Simulation summary

When Al–(Me-amd) bond cleavage in Al(Me-amd)I2* on Al-terminated Ni₂Al₃(101̄1), giving AlI₂* + Me-amd* (Me-amd: N,N'-dimethylacetamidinate) is calculated with optB88-vdW//rev-vdW-DF2 (remark: this method puts whole depositions too far uphill; an adsorbate has partly split), the reaction energy E_rxn, non-interacting separate adsorbates is -0.08 eV. We ran r²SCAN+rVV10//rev-vdW-DF2 on the reaction Al(dmap)Cl2* → AlCl2* + dmap* on Al-terminated NiAl(100) (dmap: 1-dimethylamino-2-propoxide) (remark: this method puts whole depositions too far uphill) and found that its reaction energy E_rxn, non-interacting separate adsorbates is 0.37 eV. We ran r²SCAN+rVV10 on the reaction O-SiMe3* + WF6 → O-WF5* + SiMe3F (inhibitor's displacement; following O-H* + SiMe3(NMe2) → O-SiMe3* + HNMe2; the grafted Si is bonded to one O of the surface) on hydroxylated α-Al2O3(0001), with 15.3 bridging OH per nm² (1.37 nm² cell) (remark: not checked against measurements; other bonds change too) and found that its E_rxn (separated products vs. separated reactants) is -1.06 eV. We ran rev-vdW-DF2//r²SCAN+rVV10 on the reaction C(CH3)3* → H* + CH2C(CH3)2(g) (β-hydride elimination; the group's β H atom goes to a surface As atom that is bonded to its site) at two bonded surface atoms (Ga-C(CH3)3 and bare As) on otherwise clean GaAs(111)A-2×2 (1.66 nm² cell) (remark: not checked against measurements) and found that its reaction energy with products at infinite separation is 1.84 eV, its energy change of reaction up to the adsorbed products is 1.71 eV and its desorption energy E_des (gaseous product) is 0.14 eV. We ran rev-vdW-DF2 on the elementary step SiCH₃* → CH₃* + Si* over the Ti₅Si₃(0001) facet terminated by both silicon and titanium (remark: not checked against measurements; the program warned about an electronic state) and found that its reaction energy E_rxn, non-interacting separate adsorbates is -0.57 eV. When the reaction CH2CH* → C2H2* + H* on Al/Cu-terminated η2-CuAl(001) (axes b < c < a) is calculated with r²SCAN+rVV10//rev-vdW-DF2 (remark: not checked against measurements), the reaction energy E_rxn, non-interacting separate adsorbates is 0.21 eV. We ran r²SCAN+rVV10 on the ligand transfer Cl* + Al(CH3)3 → CH3* + AlCl(CH3)2, which hands CH3 to a top Co atom (originally bonded to 5 Cl) on CoCl₂(101̄4) surface (cell area 1.49 nm²) (remark: not checked against measurements; its electronic state is in doubt) and found that its reaction energy from the separated reactants to the adsorbed products, before desorption is -0.40 eV and its desorption energy of the product molecule is 1.03 eV. We ran ωB97M-V//r²SCAN+rVV10 on the ligand transfer F* + SiCl4 → Cl* + SiFCl3, which hands Cl to a top Ga atom (originally bonded to 5 F; already with 1 Cl in place of as many F) on GaF3(01-12) at its fivefold site (2.01 nm² cell) (remark: not checked against measurements; other bonds change too) and found that its reaction energy from the separated reactants to the adsorbed products, before desorption is -1.29 eV. We ran RPBE//rev-vdW-DF2 on decomposition of adsorbed CCF₂ to adsorbed CF₂ and adsorbed atomic carbon on the Rh(100) surface (remark: not checked against measurements) and found that its reaction energy E_rxn, non-interacting separate adsorbates is -0.51 eV. We ran r²SCAN+rVV10//rev-vdW-DF2 on the reaction Al(N(CH3)2)2(acac)* → Al(N(CH3)2)(acac)* + N(CH3)2* on Al/Ru-terminated RuAl(110) (acac: acetylacetonate) (remark: this method puts whole depositions too far uphill; the slab's lower magnetic state isn't used) and found that its reaction energy E_rxn, non-interacting separate adsorbates is 0.22 eV. We ran rev-vdW-DF2 on the reaction CH3C* → CH3* + C* on Al/Co-terminated CoAl(110) (remark: not checked against measurements) and found that its reaction energy E_rxn, non-interacting separate adsorbates is 0.46 eV. We ran r²SCAN+rVV10//rev-vdW-DF2 on the reaction H2* → 2 H* on Si-terminated IrSi(011) (axes b < a < c) precovered with 15.3 Si per nm² (1.57 nm² cell) (remark: not checked against measurements; a stray imaginary mode, so a lower structure may lie near; the surface itself rearranges; the layer is metastable) and found that its reaction energy E_rxn, non-interacting separate adsorbates is -1.74 eV.